When the gas-phase dissociation CuHCl⁺ (rearranged) → CuH + Cl⁺ is calculated with ωB97M-V//ωB97X-D3(BJ) (remark: not checked against measurements; the double hybrid and the other functionals disagree), the E_diss at 0 K is 8.20 eV.

We ran ωB97M-V//ωB97X-D3(BJ) on the gas-phase dissociation AsMe2(NCO)⁺ → AsMe(NCO) + CH3⁺ (remark: not checked against measurements) and found that its E_diss at 0 K is 3.84 eV.

We ran scalar-relativistic r2SCAN on an isolated pair of neutral Ti and Ni atoms (lowest electronic state found, relative to the separate atoms) (remark: not checked against measurements; r2SCAN's free Ti atom has a configuration that isn't the lowest in CCSD(T)) and found that its E_int at R = 0.8 Å is 171.3 eV, its E_int at R = 0.9 Å is 101.6 eV, its E_int at R = 1 Å is 59.90 eV, its E_int at R = 1.1 Å is 34.31 eV, its E_int at R = 1.2 Å is 18.84 eV and its E_int at R = 1.3 Å is 9.674 eV.

We ran HISS on a regular Ga-O bond near the interface of amorphous Al2O3 on amorphous In3GaZn2O8 (0.4 Å into the amorphous Al2O3 from interface 1, total charge 0, reaction: Ga-O + HF → Ga-F + H-O) (remark: one path at one site in one model; an end point may not be fully relaxed; not checked against measurements) and found that its ΔE‡ (forward) is 0.17 eV, its Ea,rev is 0.17 eV and its energy difference between final and initial states, E_f − Ei is 0.00 eV.

When WC-type TaN ((10-11) single crystal, transport along [-12-10], fully diffuse surface scattering (p = 0)) is calculated with r2SCAN + a Boltzmann size-effect model (remark: not checked against measurements; its bulk resistivity comes from a calculation that missed its lab check), the film resistivity ρ at t = 5 nm, T = 295 K is 173 μΩ-cm, the film resistivity ρ at t = 10 nm, T = 295 K is 111 μΩ-cm and the film resistivity ρ at t = 20 nm, T = 295 K is 74.7 μΩ-cm.

When a Zn_i center in Si (charge-neutral) is calculated with r2SCAN, the Zn self-force constant (same in all directions) is 6.0 eV/Å².

We ran r2SCAN on wurtzite GaN with Mg on 4.17% of the cation sites and Si on 4.17% of the cation sites (stress-free, one quasi-random Ga44Mg2Si2N48 cell) (remark: the same calculation in HSE06 missed its lab check) and found that its calculated bandgap (counting any defect levels) is 2.4 eV.

When RuO(acac)(ads) on Ru(10-15) (acac: acetylacetonate) is calculated with rev-vdW-DF2, the minimum Ru-Ru bond length between adsorbate and surface is 2.49 Å, the shortest interfacial C–Ru bond, adsorbate C to surface Ru is 2.26 Å, the shortest interfacial O–Ru bond, adsorbate O to surface Ru is 1.97 Å, the longest C–C bond in the adsorbed species is 1.51 Å, the longest Ru-O bond length in the adsorbate is 2.05 Å and the longest C-O bond length in the adsorbate is 1.34 Å.

When layered hexagonal (held flat) Al0.83Sc0.17N with Gd on 8.33% of the cation sites (stress-free, one quasi-random Al36Sc8Gd4N48 cell) is calculated with LDA (remark: not checked against measurements), the cell parameter a is 3.402 Å and the c lattice parameter is 4.284 Å.

We ran PBE0-D3(BJ)//ωB97X-D3(BJ) on the gas-phase dissociative ionization e⁻ + Ru(cod)(CO) → Ru(CO)⁺ + cod + 2 e⁻ (cod: 1,5-cyclooctadiene) (remark: not checked against measurements) and found that its thermodynamic threshold (T = 0 K) is 10.31 eV.

We ran r2SCAN on Ti on In's site in zinc-blende InP (space group F-43m) (charge +1) and found that its Ti self-force constant (same in all directions) is 12.4 eV/Å².

We ran CCSD(T)//PBE0-D3(BJ) on the gas-phase reaction ZnEt2 + HF → ZnEtF + C2H6 (remark: not checked against measurements) and found that its reaction enthalpy at 298 K is -106.6 kJ/mol.